Relaxed structures from a DFT study of C on N's site at the threading edge (a-type) dislocation in AlN (P63mc)

They can include metastable forms and reference structures, such as a clean host or a free molecule. Learned potentials proposed many of the starting structures, and made any amorphous part.

The defect in the dipole's cell (Al340CN339, charge +2, net moment 1 μB), relaxed in r2SCAN:
680
Lattice="26.4386 0 -0.0002 1.6211 26.9622 -0.0001 0 0 9.9566" pbc="T T T"
Al 20.726 13.585 0.002
Al 18.078 19.36 -0.001
C 20.972 20.803 1.512
N 8.996 9.054 1.817
N 22.165 0.124 1.904
N 18.9 0.163 1.907
N 25.473 0.24 1.899
N 15.583 0.35 1.903
N 2.361 0.413 1.896
N 5.68 0.587 1.897
N 12.258 0.565 1.901
N 8.969 0.662 1.9
N 20.554 2.802 1.898
N 23.786 2.81 1.897
N 0.624 2.918 1.896
N 17.313 2.889 1.9
N 3.942 3.09 1.897
N 14.012 3.072 1.9
N 7.303 3.298 1.9
N 10.655 3.296 1.901
N 19.001 5.51 1.895
N 22.177 5.464 1.893
N 25.364 5.503 1.893
N 2.153 5.629 1.896
N 15.798 5.636 1.899
N 5.45 5.847 1.903
N 12.516 5.858 1.905
N 8.993 6.241 1.93
N 20.661 8.179 1.887
N 23.723 8.167 1.885
N 17.622 8.287 1.887
N 26.778 8.255 1.882
N 3.342 8.444 1.878
N 14.641 8.476 1.882
N 6.222 8.733 1.853
N 11.771 8.753 1.854
N 22.201 10.867 1.881
N 25.187 10.916 1.877
N 19.224 10.957 1.883
N 1.694 11.102 1.876
N 16.294 11.162 1.884
N 4.6 11.354 1.868
N 13.39 11.386 1.873
N 7.496 11.608 1.853
N 10.493 11.617 1.855
N 20.733 13.599 1.881
N 23.684 13.562 1.872
N 26.598 13.762 1.875
N 17.841 13.851 1.889
N 3.068 14.007 1.873
N 14.923 14.055 1.882
N 5.997 14.222 1.866
N 11.992 14.241 1.871
N 8.994 14.301 1.865
N 22.209 16.174 1.862
N 25.073 16.396 1.872
N 19.389 16.525 1.89
N 1.531 16.667 1.874
N 16.46 16.732 1.892
N 4.479 16.863 1.872
N 13.506 16.896 1.881
N 7.479 16.97 1.872
N 10.502 16.98 1.875
N 23.423 18.977 1.858
N 26.318 19.31 1.866
N 18.097 19.374 1.896
N 2.865 19.495 1.876
N 15.089 19.547 1.887
N 5.908 19.617 1.878
N 12.048 19.643 1.883
N 8.979 19.668 1.88
N 20.046 21.821 1.855
N 24.182 21.802 1.896
N 27.423 22.039 1.891
N 16.856 22.126 1.898
N 4.191 22.202 1.888
N 7.375 22.302 1.888
N 10.541 22.325 1.889
N 13.696 22.268 1.893
N 22.138 24.357 1.919
N 25.521 24.518 1.904
N 18.774 24.572 1.913
N 2.418 24.711 1.896
N 15.443 24.823 1.902
N 5.705 24.873 1.893
N 8.955 24.964 1.894
N 12.187 24.95 1.897
Al 22.171 1.949 2.476
Al 18.92 1.993 2.478
Al 25.448 2.043 2.476
Al 2.318 2.207 2.476
Al 15.626 2.166 2.477
Al 5.651 2.39 2.476
Al 12.294 2.377 2.477
Al 8.975 2.479 2.476
Al 20.58 4.609 2.478
Al 23.778 4.614 2.477
Al 0.567 4.713 2.478
Al 17.373 4.697 2.479
Al 3.84 4.878 2.48
Al 14.114 4.871 2.48
Al 7.197 5.088 2.5
Al 10.756 5.093 2.497
Al 19.106 7.307 2.483
Al 22.189 7.26 2.481
Al 25.281 7.298 2.48
Al 1.913 7.419 2.481
Al 16.057 7.432 2.484
Al 4.913 7.612 2.482
Al 13.073 7.626 2.483
Al 7.743 7.92 2.487
Al 10.254 7.931 2.489
Al 20.688 9.964 2.485
Al 23.71 9.951 2.482
Al 26.717 10.045 2.479
Al 17.696 10.079 2.485
Al 3.233 10.239 2.475
Al 14.759 10.276 2.48
Al 6.134 10.507 2.47
Al 11.86 10.527 2.472
Al 8.996 10.751 2.468
Al 22.203 12.631 2.487
Al 19.222 12.729 2.49
Al 25.198 12.686 2.48
Al 1.691 12.892 2.475
Al 16.308 12.955 2.483
Al 4.599 13.139 2.471
Al 13.395 13.17 2.477
Al 7.514 13.356 2.473
Al 10.477 13.365 2.475
Al 20.715 15.334 2.505
Al 23.715 15.295 2.488
Al 26.613 15.541 2.477
Al 17.831 15.626 2.492
Al 3.071 15.797 2.472
Al 14.918 15.84 2.484
Al 6.008 15.993 2.473
Al 11.976 16.011 2.478
Al 8.991 16.068 2.474
Al 25.023 18.161 2.461
Al 1.45 18.456 2.471
Al 16.497 18.512 2.489
Al 4.426 18.645 2.472
Al 7.456 18.748 2.473
Al 13.527 18.676 2.48
Al 10.501 18.758 2.476
Al 22.817 20.644 2.475
Al 18.304 21.131 2.49
Al 25.914 21.068 2.469
Al 2.65 21.271 2.469
Al 15.212 21.33 2.481
Al 5.814 21.399 2.471
Al 12.093 21.428 2.476
Al 8.961 21.452 2.473
Al 23.912 23.602 2.473
Al 20.406 23.691 2.494
Al 27.256 23.823 2.472
Al 17.024 23.92 2.482
Al 4.105 23.988 2.472
Al 7.349 24.092 2.473
Al 10.561 24.118 2.475
Al 13.772 24.061 2.478
Al 22.153 26.239 2.478
Al 25.473 26.328 2.476
Al 18.822 26.417 2.474
Al 2.362 26.503 2.475
Al 15.49 26.629 2.477
Al 5.676 26.668 2.473
Al 8.956 26.765 2.474
Al 12.209 26.754 2.475
Al 22.28 17.801 2.575
Al 19.337 18.228 2.557
N 7.713 7.83 4.34
N 10.287 7.837 4.341
N 8.998 10.722 4.325
N 7.524 13.337 4.348
N 25.048 18.125 4.324
N 18.919 2.009 4.39
N 22.17 1.962 4.388
N 25.446 2.064 4.386
N 2.317 2.233 4.385
N 15.623 2.192 4.388
N 5.656 2.417 4.39
N 12.294 2.399 4.392
N 8.977 2.5 4.391
N 20.581 4.619 4.383
N 23.777 4.626 4.381
N 0.562 4.73 4.381
N 17.378 4.709 4.384
N 3.835 4.899 4.385
N 14.12 4.89 4.387
N 7.217 5.122 4.393
N 10.748 5.121 4.393
N 19.112 7.307 4.375
N 22.189 7.263 4.375
N 25.275 7.3 4.372
N 1.898 7.413 4.368
N 16.074 7.423 4.372
N 4.883 7.588 4.361
N 13.108 7.601 4.363
N 23.709 9.95 4.37
N 20.685 9.962 4.373
N 26.72 10.035 4.366
N 17.693 10.069 4.373
N 3.239 10.22 4.363
N 14.759 10.259 4.369
N 6.139 10.479 4.351
N 11.86 10.499 4.353
N 22.199 12.635 4.371
N 19.21 12.727 4.374
N 25.203 12.68 4.364
N 1.706 12.872 4.362
N 16.304 12.946 4.374
N 4.615 13.118 4.359
N 13.388 13.153 4.365
N 10.473 13.347 4.35
N 20.704 15.349 4.377
N 23.705 15.307 4.361
N 26.626 15.518 4.359
N 17.852 15.645 4.379
N 3.083 15.777 4.362
N 14.924 15.831 4.374
N 6.018 15.979 4.358
N 11.976 16 4.363
N 8.995 16.058 4.358
N 22.193 17.869 4.374
N 1.455 18.438 4.361
N 19.503 18.355 4.391
N 16.55 18.516 4.378
N 4.427 18.637 4.365
N 7.459 18.745 4.367
N 13.546 18.67 4.374
N 10.508 18.755 4.369
N 22.66 20.559 4.403
N 25.842 21.05 4.396
N 18.411 21.167 4.379
N 2.622 21.274 4.383
N 15.25 21.328 4.386
N 5.806 21.406 4.377
N 12.109 21.431 4.38
N 8.964 21.458 4.377
N 23.863 23.605 4.399
N 20.38 23.696 4.391
N 27.235 23.836 4.388
N 17.041 23.934 4.397
N 4.098 24.007 4.384
N 7.35 24.108 4.382
N 10.568 24.13 4.383
N 13.785 24.07 4.388
N 22.144 26.246 4.398
N 25.464 26.342 4.392
N 2.357 26.528 4.387
N 18.816 26.455 4.386
N 5.677 26.692 4.386
N 15.494 26.65 4.391
N 8.96 26.785 4.386
N 12.214 26.771 4.388
Al 5.437 5.857 4.939
Al 12.525 5.869 4.939
Al 8.988 6.299 4.859
Al 8.996 8.994 4.939
Al 18.898 0.213 4.969
Al 22.176 0.163 4.967
Al 25.482 0.274 4.965
Al 2.366 0.446 4.964
Al 15.564 0.408 4.968
Al 5.682 0.614 4.962
Al 12.247 0.598 4.965
Al 8.965 0.686 4.962
Al 20.558 2.83 4.965
Al 23.794 2.837 4.963
Al 0.628 2.947 4.962
Al 17.309 2.922 4.964
Al 3.942 3.119 4.96
Al 14.004 3.107 4.961
Al 7.302 3.327 4.954
Al 10.65 3.326 4.954
Al 19.006 5.522 4.963
Al 22.181 5.477 4.964
Al 25.364 5.517 4.961
Al 2.146 5.642 4.956
Al 15.806 5.648 4.958
Al 20.662 8.174 4.969
Al 23.725 8.164 4.967
Al 26.779 8.249 4.965
Al 17.624 8.277 4.969
Al 3.339 8.428 4.963
Al 14.645 8.458 4.966
Al 6.227 8.697 4.953
Al 11.765 8.716 4.954
Al 19.215 10.938 4.976
Al 22.202 10.853 4.975
Al 25.197 10.9 4.97
Al 1.71 11.079 4.964
Al 16.281 11.136 4.97
Al 4.616 11.327 4.96
Al 13.375 11.358 4.965
Al 7.509 11.576 4.957
Al 10.48 11.586 4.959
Al 23.698 13.542 4.98
Al 20.725 13.575 4.987
Al 26.625 13.729 4.967
Al 17.822 13.821 4.979
Al 3.092 13.979 4.962
Al 14.901 14.026 4.972
Al 6.015 14.198 4.961
Al 11.974 14.216 4.966
Al 8.994 14.282 4.96
Al 22.221 16.15 5.014
Al 25.111 16.355 4.971
Al 19.379 16.488 5.007
Al 1.558 16.637 4.964
Al 16.439 16.705 4.984
Al 4.495 16.844 4.963
Al 13.488 16.874 4.973
Al 7.484 16.957 4.963
Al 10.495 16.966 4.966
Al 23.57 18.944 4.966
Al 26.349 19.278 4.97
Al 18.076 19.381 5.008
Al 2.874 19.484 4.966
Al 15.083 19.531 4.982
Al 5.91 19.613 4.965
Al 12.043 19.636 4.971
Al 8.977 19.665 4.966
Al 24.095 21.799 4.972
Al 27.405 22.051 4.969
Al 4.187 22.216 4.966
Al 16.834 22.16 4.991
Al 7.374 22.313 4.965
Al 10.538 22.334 4.967
Al 13.691 22.278 4.974
Al 22.159 24.431 4.981
Al 25.525 24.545 4.97
Al 2.42 24.74 4.966
Al 18.717 24.697 4.988
Al 5.708 24.897 4.965
Al 15.423 24.862 4.975
Al 8.954 24.984 4.965
Al 12.18 24.971 4.967
Al 21.072 19.147 5.07
Al 19.869 22.088 5.125
N 6.222 8.732 6.831
N 11.771 8.754 6.832
N 8.996 9.053 6.795
N 4.601 11.352 6.846
N 7.497 11.607 6.831
N 10.493 11.617 6.833
N 5.999 14.221 6.845
N 11.991 14.241 6.849
N 8.995 14.301 6.843
N 25.105 16.374 6.848
N 23.605 18.933 6.811
N 22.164 0.129 6.883
N 18.898 0.178 6.886
N 25.47 0.237 6.878
N 2.36 0.412 6.875
N 15.575 0.371 6.882
N 5.68 0.587 6.876
N 12.256 0.569 6.88
N 8.969 0.663 6.878
N 20.555 2.807 6.876
N 23.787 2.811 6.875
N 0.623 2.917 6.874
N 17.311 2.895 6.879
N 3.941 3.089 6.875
N 14.008 3.079 6.878
N 7.303 3.298 6.878
N 10.654 3.298 6.879
N 19.002 5.512 6.873
N 22.178 5.466 6.871
N 25.364 5.503 6.871
N 2.152 5.628 6.874
N 15.798 5.638 6.878
N 5.449 5.846 6.882
N 12.515 5.861 6.883
N 8.993 6.241 6.909
N 20.661 8.182 6.865
N 23.723 8.169 6.863
N 17.623 8.29 6.866
N 26.778 8.255 6.861
N 3.342 8.443 6.856
N 14.641 8.478 6.86
N 22.201 10.873 6.86
N 25.187 10.917 6.856
N 19.225 10.964 6.863
N 1.696 11.098 6.854
N 16.295 11.165 6.863
N 13.39 11.386 6.851
N 20.736 13.616 6.862
N 23.687 13.571 6.854
N 26.607 13.751 6.852
N 17.84 13.861 6.87
N 3.071 14.004 6.851
N 14.921 14.055 6.86
N 22.225 16.201 6.861
N 19.383 16.55 6.885
N 1.545 16.661 6.854
N 16.453 16.733 6.869
N 4.485 16.863 6.851
N 13.503 16.894 6.859
N 7.482 16.97 6.85
N 10.503 16.979 6.853
N 21.033 19.223 6.929
N 26.373 19.298 6.852
N 18.071 19.389 6.871
N 2.886 19.496 6.853
N 15.088 19.542 6.869
N 5.915 19.618 6.856
N 12.048 19.642 6.862
N 8.981 19.668 6.858
N 24.104 21.781 6.873
N 19.977 21.967 6.904
N 27.41 22.036 6.869
N 16.851 22.132 6.878
N 4.189 22.202 6.866
N 7.375 22.302 6.866
N 10.541 22.325 6.867
N 13.697 22.267 6.872
N 22.129 24.385 6.902
N 25.507 24.505 6.885
N 18.742 24.647 6.893
N 2.413 24.708 6.874
N 15.438 24.83 6.882
N 5.704 24.872 6.872
N 8.955 24.964 6.873
N 12.187 24.95 6.876
Al 6.135 10.506 7.448
Al 8.996 10.751 7.447
Al 4.602 13.137 7.45
Al 22.791 20.495 7.406
Al 25.897 21.045 7.436
Al 18.377 21.163 7.445
Al 2.646 21.269 7.445
Al 5.813 21.399 7.448
Al 4.103 23.988 7.45
Al 18.921 2.001 7.457
Al 22.171 1.951 7.455
Al 25.447 2.041 7.454
Al 2.317 2.206 7.454
Al 15.621 2.177 7.457
Al 5.651 2.39 7.454
Al 12.293 2.379 7.455
Al 8.975 2.479 7.454
Al 20.58 4.612 7.457
Al 23.779 4.614 7.456
Al 0.566 4.712 7.456
Al 17.373 4.701 7.457
Al 3.84 4.877 7.458
Al 14.112 4.875 7.459
Al 7.197 5.087 7.479
Al 10.755 5.094 7.476
Al 19.107 7.31 7.461
Al 22.189 7.262 7.46
Al 25.28 7.299 7.459
Al 1.913 7.418 7.46
Al 16.057 7.435 7.462
Al 4.914 7.611 7.461
Al 13.073 7.628 7.462
Al 7.744 7.919 7.466
Al 10.255 7.931 7.467
Al 20.689 9.968 7.463
Al 23.709 9.954 7.46
Al 26.717 10.045 7.458
Al 17.698 10.083 7.463
Al 3.235 10.237 7.454
Al 14.76 10.278 7.458
Al 11.86 10.527 7.451
Al 22.204 12.641 7.465
Al 19.224 12.741 7.468
Al 25.198 12.689 7.459
Al 1.696 12.886 7.453
Al 16.311 12.961 7.462
Al 13.395 13.17 7.455
Al 7.515 13.356 7.451
Al 10.477 13.365 7.453
Al 23.716 15.316 7.471
Al 20.719 15.367 7.482
Al 26.63 15.526 7.454
Al 17.846 15.653 7.473
Al 3.081 15.793 7.451
Al 14.921 15.841 7.462
Al 6.012 15.992 7.452
Al 11.976 16.011 7.456
Al 8.992 16.067 7.453
Al 22.237 17.912 7.476
Al 25.088 18.13 7.461
Al 19.479 18.357 7.478
Al 1.483 18.452 7.452
Al 16.522 18.518 7.469
Al 4.438 18.645 7.451
Al 7.46 18.748 7.452
Al 13.531 18.675 7.459
Al 10.503 18.758 7.454
Al 15.222 21.328 7.457
Al 12.095 21.428 7.454
Al 8.961 21.452 7.451
Al 23.877 23.591 7.452
Al 20.368 23.685 7.46
Al 27.248 23.818 7.45
Al 17.028 23.927 7.456
Al 7.349 24.092 7.451
Al 10.561 24.118 7.453
Al 13.773 24.061 7.455
Al 22.148 26.244 7.457
Al 25.467 26.322 7.453
Al 18.812 26.445 7.461
Al 2.36 26.501 7.453
Al 15.489 26.634 7.456
Al 5.675 26.667 7.451
Al 8.955 26.765 7.452
Al 12.209 26.755 7.453
N 1.898 7.414 9.346
N 4.883 7.588 9.339
N 13.108 7.6 9.342
N 7.713 7.83 9.318
N 10.287 7.837 9.319
N 23.708 9.951 9.348
N 26.719 10.037 9.344
N 3.239 10.22 9.341
N 14.759 10.259 9.347
N 6.139 10.479 9.329
N 11.86 10.499 9.332
N 8.999 10.722 9.304
N 22.198 12.638 9.349
N 25.201 12.684 9.343
N 1.706 12.872 9.342
N 4.614 13.118 9.337
N 13.387 13.152 9.344
N 7.524 13.337 9.327
N 10.473 13.347 9.329
N 23.699 15.319 9.345
N 26.626 15.517 9.341
N 3.084 15.777 9.341
N 6.017 15.979 9.337
N 11.974 15.999 9.342
N 8.994 16.057 9.337
N 25.047 18.125 9.34
N 1.458 18.438 9.344
N 4.428 18.637 9.345
N 7.458 18.745 9.345
N 10.506 18.754 9.348
N 22.769 20.56 9.293
N 18.918 2.006 9.37
N 22.169 1.961 9.367
N 25.446 2.064 9.363
N 2.317 2.234 9.363
N 15.624 2.189 9.369
N 5.656 2.417 9.368
N 12.294 2.398 9.37
N 8.977 2.5 9.369
N 20.581 4.618 9.361
N 23.776 4.626 9.36
N 0.561 4.73 9.359
N 17.378 4.708 9.363
N 3.835 4.899 9.363
N 14.121 4.889 9.366
N 7.217 5.122 9.371
N 10.748 5.121 9.371
N 19.112 7.307 9.353
N 22.189 7.264 9.353
N 25.274 7.3 9.35
N 16.074 7.423 9.351
N 20.685 9.963 9.351
N 17.693 10.07 9.351
N 19.212 12.729 9.352
N 16.305 12.946 9.353
N 20.703 15.357 9.355
N 17.853 15.647 9.364
N 14.921 15.828 9.353
N 22.163 17.919 9.355
N 19.497 18.362 9.373
N 16.535 18.51 9.367
N 13.539 18.669 9.354
N 18.345 21.145 9.363
N 25.867 21.056 9.359
N 2.628 21.275 9.358
N 15.236 21.328 9.366
N 5.807 21.406 9.355
N 12.104 21.431 9.358
N 8.963 21.458 9.355
N 23.869 23.605 9.38
N 20.379 23.673 9.397
N 27.238 23.839 9.367
N 17.04 23.931 9.378
N 4.099 24.007 9.362
N 7.35 24.108 9.36
N 10.567 24.13 9.362
N 13.784 24.071 9.367
N 22.142 26.24 9.381
N 25.464 26.344 9.369
N 18.818 26.443 9.38
N 2.358 26.529 9.364
N 15.494 26.649 9.37
N 5.677 26.693 9.364
N 8.96 26.785 9.365
N 12.213 26.772 9.367
Al 21.068 19.384 9.725
Al 8.988 6.299 9.838
Al 18.899 0.208 9.946
Al 22.176 0.161 9.943
Al 25.482 0.274 9.942
Al 2.366 0.447 9.942
Al 15.566 0.401 9.946
Al 5.682 0.615 9.94
Al 12.248 0.597 9.943
Al 8.965 0.686 9.94
Al 20.557 2.828 9.944
Al 23.793 2.837 9.941
Al 0.628 2.947 9.94
Al 17.31 2.92 9.942
Al 3.943 3.12 9.938
Al 14.005 3.105 9.939
Al 7.302 3.328 9.932
Al 10.65 3.326 9.932
Al 19.006 5.521 9.942
Al 22.18 5.477 9.942
Al 25.364 5.517 9.939
Al 2.145 5.643 9.934
Al 15.806 5.648 9.936
Al 5.437 5.857 9.917
Al 12.525 5.868 9.917
Al 20.662 8.175 9.947
Al 23.725 8.164 9.945
Al 26.778 8.249 9.943
Al 17.624 8.277 9.947
Al 3.338 8.428 9.941
Al 14.645 8.457 9.944
Al 6.227 8.697 9.931
Al 11.765 8.715 9.933
Al 8.996 8.993 9.917
Al 25.196 10.902 9.947
Al 1.71 11.079 9.943
Al 16.282 11.136 9.947
Al 4.616 11.327 9.938
Al 13.375 11.357 9.943
Al 7.509 11.576 9.936
Al 10.48 11.585 9.937
Al 26.624 13.73 9.946
Al 3.092 13.979 9.94
Al 14.901 14.025 9.949
Al 6.014 14.198 9.939
Al 11.974 14.216 9.944
Al 8.993 14.282 9.939
Al 19.386 16.53 9.935
Al 1.557 16.638 9.942
Al 4.495 16.844 9.942
Al 13.487 16.874 9.949
Al 7.483 16.957 9.942
Al 10.494 16.966 9.944
Al 23.542 18.941 9.938
Al 26.35 19.289 9.938
Al 2.875 19.485 9.946
Al 5.91 19.613 9.945
Al 12.04 19.637 9.948
Al 8.976 19.665 9.945
Al 24.131 21.793 9.919
Al 19.897 21.971 9.912
Al 27.415 22.053 9.942
Al 4.19 22.216 9.943
Al 7.374 22.313 9.943
Al 10.536 22.335 9.945
Al 13.685 22.278 9.949
Al 22.16 24.418 9.947
Al 25.528 24.547 9.944
Al 2.422 24.742 9.944
Al 5.708 24.898 9.943
Al 15.425 24.86 9.949
Al 8.954 24.984 9.943
Al 12.18 24.972 9.945
Al 19.216 10.94 9.952
Al 22.201 10.855 9.952
Al 23.693 13.551 9.952
Al 17.825 13.826 9.95
Al 22.211 16.196 9.954
Al 25.109 16.354 9.951
Al 16.438 16.703 9.955
Al 15.077 19.532 9.951
Al 16.824 22.153 9.95
Al 18.731 24.665 9.955
